| Crystal | Space group | Method | Remark | Incompressibility [GPa] |
|---|---|---|---|---|
| FeZn2 | I41/amd, no. 141 | DFT-r2SCAN | - | 122 |
| TiMo8 | C2/m, no. 12 | MACE-MPA-0 (machine-learned potential) | - | 292 |
| RuCoAg2 | P-3m1, no. 164 | SevenNet-l3i5 (machine-learned potential) | - | 148 |
| La2PtN2 | Fmmm, no. 69 | DFT-r2SCAN | - | 128 |
| Sr2La2CoTe2O12 | R-3, no. 148 | DFT-HSE06 | - | 110 |
| Al3PAs2 | Imm2 | MACE-MPA-0+D3(BJ) (machine-learned potential) | - | 94 |
| YPtAg | Cmcm | MACE-MPA-0 (machine-learned potential) | - | 89 |
| FeAuZn | P4/nmm | DFT-PBEsol | - | 144 |
| SrLa2P | R3m, no. 160 | MACE-MPA-0 (machine-learned potential) | - | 28 |
| NiAl2Ru2 | P4/m, no. 83 | PET-OMat-S (machine-learned potential) | - | 191 |
| Hf2AlB6 | P6/mmm, no. 191 | PET-OMat-S (machine-learned potential) | - | 210 |
| YbAuIn2 | Cmcm, no. 63 | PET-OMat-S (machine-learned potential) | - | 76 |
| Fe2CoPt3 | Cmmm | SevenNet-0 (machine-learned potential) | - | 229 |
| Ba4SrCa2 | R-3m | DFT-PBEsol | - | 12 |
| CoPt6Ni5 | Cmmm, no. 65 | DFT-PBEsol | - | 253 |
| V2FePt3 | Cmmm | DFT-PBEsol | not the ground state | 241 |
| ScVAu4 | P4/mmm, no. 123 | PET-OMat-S (machine-learned potential) | - | 117 |
| V3W2Mo3 | Immm | PET-OMAD-S (machine-learned potential) | - | 236 |
| BaIn2O4 | Fd-3m, no. 227 | MACE-MPA-0 (machine-learned potential) | - | 100 |
| Cs2Ga2P2O | C2/m | DFT-PBEsol | - | 34 |
| MoNiB2 | P21/m, no. 11 | MACE-MPA-0 (machine-learned potential) | - | 311 |
| CaSn2Bi2 | Cmcm, no. 63 | DFT-PBEsol | - | 44 |
| Hf3Ti3CuTe2 | P-62m, no. 189 | PET-OMAD-S (machine-learned potential) | - | 120 |
| TaSn4S5Se5 | Cm, no. 8 | rVV10 | - | 32 |